crystal & symmetry & system & theory & remark & result \\
\hline
CaNi$_{2}$Sn & Pmma, no. 51 & Mössbauer hyperfine parameters of 119Sn & r2SCAN & - & chemical isomer shift of tin relative to SnO$_{2}$ or CaSnO$_{3}$ 1.92 mm/s; quadrupole splitting (QS) at the Sn site -0.81 mm/s; electric field gradient V$_{zz}$ at Sn 9.70 ×10²¹ V/m²; asymmetry parameter η of the Sn EFG tensor 0.28 \\
Nb$_{5}$Pt & Cmmm, no. 65 & - & r2SCAN & - & formation energy from the elements -0.24 eV per atom \\
Pt$_{3}$CuGa & C2/c, no. 15 & - & r2SCAN & - & ε′(633 nm) -7.7; dielectric loss factor ε″ at 633 nm wavelength 17 \\
(ClO2)BF4 & Cc & - & r2SCAN+rVV10 & - & B–F nearest-neighbor distance 1.38 Å; Cl–O nearest-neighbor distance 1.41 Å \\
CoPtP & P4/nmm & - & r2SCAN & - & σ$_{abs}$/V for a small spherical nanoparticle in water at λ = 400–700 nm 13 μm²/μm³; σ$_{abs}$/V for a small spherical nanoparticle in water at λ = 700–1350 nm 5.7 μm²/μm³ \\
PtSeS & C2/m & - & r2SCAN+rVV10 & - & B$_{0}$ 45 GPa \\
Li2HPO3·H2O & P21/c & - & r2SCAN+SOC & - & magnitude of the valence-band spin splitting 0.00 meV; VB spin-splitting coefficient α 0.00 eV Å; conduction band spin-splitting energy 0.00 meV; spin-splitting strength α in the conduction band 0.00 eV Å \\
Fr$_{2}$CoF$_{5}$ & Pmmm, no. 47 & - & r2SCAN+U & - & m$_{h}$* along c 44 m₀ \\
NiFe$_{3}$Cr$_{2}$(PO$_{4}$)$_{6}$ & P1, no. 1 & - & r2SCAN+U & - & largest sphere-integrated spin magnetisation 3.96 Bohr magnetons \\
RbCdAsF6 & P312 & - & HSE06 & - & calculated direct band gap 5.67 eV; calculated E$_{g}$ (with SOC) 5.60 eV \\
RaHoAgS$_{3}$ & C2/m, no. 12 & - & HSE06 & 4f levels left out & calculated direct band gap 2.02 eV; calculated E$_{g}$ (with SOC) 1.95 eV; calculated smallest direct gap including spin–orbit coupling (SOC) 2.00 eV \\
Rb$_{3}$CaSn$_{2}$Br$_{9}$ & P$\bar{3}$m1, no. 164 & - & HSE06 & - & calculated direct band gap 2.59 eV; calculated E$_{g}$ (with SOC) 2.44 eV; calculated smallest direct gap including spin–orbit coupling (SOC) 2.44 eV \\